With r2SCAN+rVV10, we obtain for a free-standing (001) slab of tetragonal (P42/nmc) HfO2 with 3 cation layers (indexed on a 3.6 × 3.6 × 5.2 Å cell, bare, held to its symmetry) (remark: not checked against measurements; keeps its phase only while its symmetry is held) a tensile surface stress along the 5.04 Å in-plane lattice vector (compression negative) of 2.09 N/m, a surface stress component perpendicular to the 5.04 Å axis (positive in tension) of 2.09 N/m and an abs. shear surface stress (along the 5.04 Å cell axis) of 0.01 N/m.